DFT results

Formula	System	Theory	Remark	Dopant segregation energy relative to the middle of the slab (negative = favorable) [eV per Gd]
free-standing (111) slab of polar orthorhombic (Pca21) HfO2 with 6 cation layers	polar c axis, 1 OH⁻ and 1 H⁺ on the positive and negative faces respectively, doping 2 Gd_Hf and 1 O vacancy per 45 Å², dopants at the negative-face surface cation layer	one-shot HSE06 on r2SCAN+rVV10 orbitals and geometries	the same calculation in r2SCAN+rVV10 missed its lab check; includes a lasting rearrangement of the host; the doped film is only metastable with the dopants in the middle	-0.768